Computed values

compound & symmetry & case & functional & remark & result \\
\hline
the gas-phase dissociative ionization e⁻ + Ta(SiMe3)F4 → Ta(SiMe3)F3⁺ + F + 2 e⁻ & - & - & ωB97M-V//ωB97X-D3(BJ) & not checked against measurements & thermodynamic threshold energy at 0 K 12.69 eV \\
Gd,Ti-codoped t-HfO$_{2}$ (P42/nmc) with 6.25% Gd and 3.12% Ti on the cation sublattice and 1.56% of O sites vacant for charge compensation & - & stress-free, one quasi-random Hf29Gd2TiO63 cell & HSE06 & not checked against measurements; the tetragonal cell is distorted, and is tetragonal only on average & shortest pseudocubic lattice parameter 5.089 Å; median of the three pseudocubic lattice parameters 5.093 Å; long-axis lattice parameter of the pseudocubic cell 5.180 Å \\
first reaction intermediate formed when HBr breaks the In-As bond of In(OH)$_{2}$(H$_{2}$O)-AsH$_{2}$ (a model cluster for InAs) in water & - & 3 further explicit waters, etchant at 1 mol/L, its parts already together, a path on which the metal first binds the new group; at this point: with the bond whole and a new group other than water on the metal & B3LYP-D4/C-PCM & - & In-As bond distance (bond to the leaving group) 2.591 Å; indium–bromine distance in the new bond 2.602 Å; angle between the newly bound group and the leaving group at the reaction center 122 deg \\
gas-phase reaction MoO2HI → MoO2 + HI & - & - & r²SCAN-D4//PBE0-D3(BJ) & not checked against measurements & reaction enthalpy at 298 K 317.4 kJ/mol \\
gaseous Si2H6 & - & - & PBE0-D3(BJ) & - & molecular dipole 0.00 D; HOMO energy level -8.38 eV; computed HOMO-LUMO gap 8.18 eV; ZPVE 127.6 kJ/mol; standard molar entropy S°_m(298 K) 274 J/(mol K) \\
rhodium interstitial in amorphous HfSiO$_{4}$ & - & charge 0, mean over cells' lowest sites & r2SCAN & this method missed its lab check; a learned potential made the glass & nearest-neighbour distance from Rh 2.14 Å \\
gaseous Te(OH)(OiPr) & - & name: hydroxo(isopropoxo)tellurium & ωB97X-D3(BJ) & - & ZPE correction 3.064 eV \\
otherwise H-terminated Si(001)-2×1 & - & band of the rock of SiH3 bonded to Ge (2 modes per cell) at the reacting site after the step SiH3Cl(g) → SiH3* + Cl* (at neighbouring atoms of two dimers in one row (bare Ge and bare Ge)), 2.4 nm² cell & PBEsol & not checked against measurements; the product may have lower forms; rough, from few k-points & IR intensity per cell summed over both in-plane directions 15 km/mol \\
conversion of aqueous [Hg(H$_{2}$O)$_{6}$]²⁺ to [Hg(NO$_{3}$)(H$_{2}$O)$_{5}$]⁺ by uptake of NO$_{3}$⁻ and loss of H$_{2}$O & - & ligand, in any protonation state: nitrate & DLPNO-CCSD(T)/CBS//B3LYP-D4 plus ωB97M-V/SMD solvation with no outer waters & the same calculation in ωB97M-V/SMD missed its lab check; the method's mean absolute error on like measurements is 9.5 log units & common logarithm of the equilibrium binding constant at 25 °C 2.2 \\
Ta(N(CH$_{3}$)$_{2}$)5* dissociation to Ta(N(CH$_{3}$)$_{2}$)4* + N(CH$_{3}$)$_{2}$* on the Si termination of TaSi$_{2}$(10-12) & - & - & harmonic transition-state theory on RPBE//rev-vdW-DF2 & the reactant is unbound in this method, so this means little & log10(k$_{1}$/s⁻¹), forward step, T = 200 °C -2.1; log10(k$_{1}$/s⁻¹), forward step, T = 300 °C 0.0; log10(k$_{1}$/s⁻¹), forward step, T = 400 °C 1.5 \\
gas-phase dissociative electron attachment e⁻ + Sb(SiMe3)3 → Sb(SiMe3)2⁻ + SiMe3 & - & - & PBE0-D3(BJ)//ωB97X-D3(BJ) & not checked against measurements & thermodynamic threshold energy at 0 K 1.06 eV \\
gas-phase DEA channel W(CO)$_{2}$(N$_{2}$) + e⁻ → W(CO)$_{2}$⁻ + N$_{2}$ & - & - & PBE0-D3(BJ)//ωB97X-D3(BJ) & not checked against measurements & thermodynamic threshold energy at 0 K -0.09 eV \\
wurtzite ZnO with Mg on 58.3% of the cation sites & - & stress-free, one quasi-random Mg28Zn20O48 cell, uniform polarization reversal through the layered hexagonal structure & r2SCAN & the same calculation in r2SCAN+rVV10 missed its lab check; real films switch at far lower fields & intrinsic coercive field from the maximum slope of the switching path, forward 9.0 MV/cm; intrinsic E$_{c}$ from the steepest slope of the path (backward) 9.1 MV/cm \\
NiPd$_{2}$Te$_{2}$ & Ibam, no. 72 & r2SCAN structure, axes c < a < b & r2SCAN & - & Fermi velocity averaged over the Fermi surface 4.61 ×10⁵ m/s \\
a-In–Ga–Zn–O with cation ratio In:Ga:Zn = 1:3:6 & - & Zn atom (neighbours O at 1.97, 2.00, 2.03 and 2.08 Å; nearest metal Ga at 3.02 Å; 4.73 Å from the defect) at an O vacancy (charge +1; the missing O was bonded to 1 Ga and 3 Zn; nearest metals Zn at 1.7 Å, Zn at 1.9 Å, Zn at 2.2 Å, Zn at 2.9 Å and Ga at 2.9 Å) & r2SCAN & not checked against measurements; a learned potential made the glass; the isotropic part lacks core polarization; this form is never the stable one in HSE06 & isotropic ⁶⁷Zn hyperfine coupling constant 10.9 MHz; smallest-magnitude ⁶⁷Zn A-tensor principal component 10.5 MHz; principal value of A(⁶⁷Zn) with the second-largest magnitude 10.7 MHz; ⁶⁷Zn hyperfine principal value (largest in magnitude) 11.5 MHz \\
a-In–Ga–Zn–O with cation ratio In:Ga:Zn = 1:2:1 & - & O atom (neighbours Ga at 1.86 Å (which has 4 O), In at 2.13 Å (5 O), In at 2.23 Å (5 O), In at 2.31 Å (6 O); 2.62 Å from the defect) at an O vacancy (charge +2; the missing O was bonded to 1 In and 2 Ga; nearest metals Ga at 2.0 Å, In at 2.4 Å, Ga at 2.6 Å, Zn at 2.6 Å and In at 3.2 Å) & HSE06 ΔSCF on r²SCAN geometries & not checked against measurements; a learned potential made the glass; includes a lasting rearrangement of the glass; without the cell's charged background, about 0.2 eV higher per unit of positive charge & oxygen 1s core-level binding energy minus its mean value in the film without defects 0.26 eV \\
reactant complex of the gas-phase abstraction Ru(cymene)(chd) + H → Ru(cyclo[CH2CHCHCHCHCH])(cymene) + H2 & - & doublet; chd: 1,3-cyclohexadiene, cymene: p-cymene & ωB97M-V//ωB97X-D3(BJ) & not checked against measurements & enthalpy at 298 K with respect to the infinitely separated reactants -80.5 kJ/mol \\
gas-phase reaction VI3 → VI2 + I & - & - & r²SCAN-D4//PBE0-D3(BJ) & - & BDE at 298 K 224.4 kJ/mol \\
Ni$_{3}$In$_{2}$S$_{2}$ shandite & - & r2SCAN structure & PBEsol + Boltzmann transport with a constant relaxation time & the same calculation in r2SCAN missed its lab check on Hall coefficients for a constant mean free path; so anisotropic that a polycrystal's value can lie far from the mean & ordinary Hall coefficient R$_{0}$ at 295 K in a weak field parallel to a (negative for electron-like carriers) -3.96 ×10⁻¹⁰ m³/C; low-field ordinary Hall coefficient R$_{H}$ at 295 K for B ∥ c 0.596 ×10⁻¹⁰ m³/C; direction-averaged ordinary low-field Hall coefficient R$_{H}$ at 295 K (negative for electrons) -2.44 ×10⁻¹⁰ m³/C \\
NF$_{3}$ on am-InGaZnO$_{4}$ with a surface OH concentration of 6.9×10¹⁴ cm⁻² & - & coverage 0.86 per nm², intact & HSE06-D3//r²SCAN+rVV10 & not checked against measurements; one small patch, and a learned potential made the glass; the surface is metastable, as it has a lower form; at best metastable, as a reacted form is lower in r2SCAN+rVV10 & E$_{ad}$ (negative values indicate attraction to the surface) -0.24 eV \\
a free-standing (001) film of 2 cation layers cut from monoclinic (P21/c) ZrO2 & - & bare & r²SCAN+rVV10 & not checked against measurements; it may have no barrier to the lower form; only metastable & surface stress f$_{xx}$ (x along the 5.13 Å cell edge, tensile > 0) 2.08 N/m; surface stress perpendicular to the 5.13 Å cell edge (tensile positive) 1.43 N/m; magnitude of the shear component of the surface stress along the 5.13 Å axis 1.51 N/m \\
the reaction SiCl4* → SiCl3* + Cl* on Si-terminated MnP-type RhSi(011) (axes b < a < c) & - & - & r²SCAN+rVV10//rev-vdW-DF2 & not checked against measurements & ΔE$_{rxn}$ (species adsorbed separately) -1.42 eV \\
Ru & P6$_{3}$/mmc, no. 194 & free-standing (0001) slab, 2.99 nm thick,, 14 atomic layers, with 7.9 O atoms/nm² adsorbed in an ordered layer on the top face, 300 K, current along [11-20], by projection on atomic spheres & r2SCAN & a slightly lower magnetic state may exist & proportion of the total ballistic conductance G$_{bal}$ in atomic plane 12, counting from the top 6.8 %; proportion of the total ballistic conductance G$_{bal}$ in atomic plane 13, counting from the top 6.5 %; proportion of the total ballistic conductance G$_{bal}$ in atomic plane 14, counting from the top 9.3 % \\
reaction Ir(EtCp)(chd)* → Ir(cyclo[C(CHCH3)CHCHCHCH])(chd)* + H* on Ir(211) precovered with 7.7 O per nm² & - & 1.82 nm² cell, chd: 1,3-cyclohexadiene & rev-vdW-DF2 & DFT didn't follow the whole path & breaking C-H bond distance at the TS 1.24 Å; TS imaginary mode frequency with a frozen slab (absolute value) 69 1/cm; net charge on the adsorbate at the saddle point (Bader partitioning) 0.36 e; ΔZPE‡ (forward) -0.11 eV \\
the reaction RhCp(CO)2* + H* → Rh(CO)2* + CpH* on Al/Rh-terminated RhAl(110) & - & - & rev-vdW-DF2 & this method missed its lab check; the saddle has no imaginary mode on a rigid slab; the saddle is only one stage's, and another may be higher; the barrier may be too low, as DFT didn't follow the whole path; DFT didn't follow the whole path & activation energy E$_{a}$ (reference: reactants adsorbed separately) 1.06 eV \\
bare W(100) slab & - & one impact of a neutral 25 eV He atom, incident along the normal, on a line that passes 1.65 Å from W at the top and 1.80 Å from W at the top, slab at 0 K, at the moment of the greatest force on the projectile & RPBE on r²SCAN geometries & not checked against measurements; one trajectory, not a mean & P.E. w.r.t. the resting slab and a non-interacting projectile 22.14 eV \\
gas-phase reaction Se(NiPr2)2 → Se(NiPr2) + NiPr2 & - & - & r²SCAN-D4//PBE0-D3(BJ) & not checked against measurements & BDE at 298 K 127.4 kJ/mol \\
elementary step SiCl$_{2}$N(C(CH$_{3}$)(NCH$_{3}$))(CH$_{3}$)* → SiCl$_{2}$* + Me-amd* on the silicon-terminated (111) surface of NiSi$_{2}$ & - & Me-amd: N,N'-dimethylacetamidinate & harmonic transition-state theory on r²SCAN+rVV10//rev-vdW-DF2 & the same calculation in rev-vdW-DF2 missed its lab check on barriers & log10(k$_{1}$/s⁻¹), forward step, T = 200 °C 3.5; log10(k$_{1}$/s⁻¹), forward step, T = 300 °C 5.2; log10(k$_{1}$/s⁻¹), forward step, T = 400 °C 6.4; lg(k$_{rev}$/s⁻¹) at 300 °C, site-normalised, unit coverages 6.4 \\
the reaction CH3C(O)CHC(CH2)O* → CH2C(O)CHC(CH2)O* + H* on Ni/Si-terminated NiSi(010) (axes b < a < c) & - & - & optB88-vdW//rev-vdW-DF2 & the same calculation in rev-vdW-DF2 missed its lab check & activation energy from the adsorbed reactant 0.97 eV \\
dissociation of adsorbed WO(OH)Cl$_{2}$ into WO$_{2}$Cl$_{2}$* and H* on Si-terminated t-WSi$_{2}$(112) (tetragonal) & - & - & r²SCAN+rVV10//rev-vdW-DF2 & this method puts whole depositions too far uphill; the surface itself rearranges & ΔE$_{rxn}$ (species adsorbed separately) -0.99 eV \\
cyclo[CCHCHCHCHCH] adsorbed on Si-terminated C54-TiSi2(111) precovered with 18.4 Si per nm² & - & 1.36 nm² cell & rev-vdW-DF2 & this method missed its lab check on clean surfaces; the surface itself rearranges; the layer rearranges into a lower form than its reference; an adsorbed state may be short-lived; the layer is metastable & reaction energy of formation from gaseous CH$_{4}$ and gaseous H$_{2}$ 5.28 eV; change in adsorption energy relative to the clean surface (positive = weaker binding) -0.85 eV \\
polar o-HfO$_{2}$ with 3.12% of the cations replaced by Ba and 1.56% of the O sites left vacant as compensation & - & clamped to the polar phase's (111) plane at -3% biaxial strain, in its own lowest orientation, one quasi-random Hf31BaO63 cell & r²SCAN+rVV10 & not checked against measurements & shortest pseudocubic lattice parameter 4.965 Å; median of the three pseudocubic lattice parameters 5.014 Å; long-axis lattice parameter of the pseudocubic cell 5.184 Å \\